First-principles data

Crystal & System & Functional & Remark & Result \\
\hline
amorphous SiO2 film surface with an areal OH density of 4.1/nm² & reaction O-H* + HfCp(NMe2)3 → O-Hf(C5H5)(NMe2)2* + HNMe2 (HfCp(NMe2)3 = (cyclopentadienyl)tris(dimethylamido)hafnium) at a full inhibitor layer of butyl(dimethylamino)dimethylsilane (bound by SiMe2(nBu)(NMe2) + H* → SiC6H15* + C2H7N; 2.1 per nm²), 1.45 nm² cell, gas at 10 Pa & transition-state theory on rev-vdW-DF2//r2SCAN+rVV10 & not checked against measurements; a spectator ligand has slipped on or left its metal; an unconfirmed saddle; one patch of a glass that a learned potential made; the separated products may be too high; the slab has a lower form; with estimated vibrations & log10 of the site-normalized net reaction rate in s⁻¹ at 150 °C, with competing channels neglected -9.9; log10 of the site-normalized net reaction rate in s⁻¹ at 250 °C, with competing channels neglected -8.8; log10 of the site-normalized net reaction rate in s⁻¹ at 350 °C, with competing channels neglected -8.0 \\
a-InZnO (In:Zn = 1:1) & O atom (bonded to 1 In and 3 Zn; 3.57 Å from the defect) at an O vacancy holding one H (charge +1; as H on metal; the missing O was bonded to 1 In and 3 Zn; nearest metals Zn at 1.9 Å, Zn at 2.0 Å, Zn at 2.2 Å, In at 2.4 Å and Zn at 3.0 Å) & r2SCAN & such values missed their lab check; a learned potential made the glass; the sign means little, as η is near 1 & nuclear quadrupole coupling constant C_Q of ¹⁷O -2.93 MHz; electric-field-gradient (EFG) asymmetry η 0.93 \\
pristine monoclinic HfO2(-111) slab after adding 3.1 HBr per nm² as adsorbate & 1.31 nm² cell & r2SCAN+rVV10 & a rebuilt layer, which a real surface needn't reach; from a provisional projection & mean Br-Hf ICOHP for added bromine bonded to 1 Hf -3.32 eV; mean BO(Br–Hf) by ICOBI, added Br bonded to 1 Hf 0.57 \\
gas-phase reaction Al(CH3)3 + Si(O)(OSiH3)2 → Al(OSi(CH3)(OSiH3)2)(CH3)2 & second reactant: a molecular model of a silanone, which is an Si=O; surface modeled: silica & ωB97X-D3(BJ) & the new group bends back onto the metal, which a surface may not allow & Al···C separation in the product after cleavage of this bond 4.33 angstrom; Mayer bond order of the broken Al-C bond in the product 0.00; interatomic distance R(Al-O) of the newly created bond in the product 1.73 angstrom; Mayer bond order between the newly bonded Al and O atoms in the product 1.01; interatomic distance R(Si-C) of the newly created bond in the product 1.84 angstrom; Mayer bond order between the newly bonded Si and C atoms in the product 1.22 \\
amorphous Al2O3 film surface with an areal OH density of 7.2/nm² & reaction OH* + Si(nBu)(OH)3 → C4H11O3Si* + H2O (Si(nBu)(OH)3 = butyltrihydroxysilane), 1.11 nm² cell & ωB97M-V//r2SCAN+rVV10 & r2SCAN+rVV10 missed its lab check on barriers; one patch of a glass that a learned potential made; the slab has a lower form & ΔE‡ (from the adsorbed state) 0.70 eV; saddle-point energy relative to the isolated reactants -1.32 eV \\
gas-phase dissociation Ta(NtBu)(OH)3⁻ → Ta(NtBu)(OH)2 + OH⁻ & - & ωB97M-V//ωB97X-D3(BJ) & not checked against measurements; the ion is at best metastable & energy of dissociation at 0 K 3.39 eV \\
electron-attachment-induced cleavage of vapor-phase CHF2CF2 into neutral C2F4 and the atomic hydrogen anion & parent molecule: 1,1,2,2-tetrafluoroethyl radical & B2GP-PLYP-D3(BJ)//ωB97X-D3(BJ) & not checked against measurements & thermochemical threshold at 0 K 1.62 eV \\
surface reaction CH3OH_ads → CH3O_ads + H_ads on Rh(111) with 3.0 × 10¹⁴ cm⁻² of preadsorbed CH2CHCH2 & 1.01 nm² cell & RPBE//rev-vdW-DF2 & not checked against measurements & ΔE of reaction with adsorbates at infinite separation 0.28 eV \\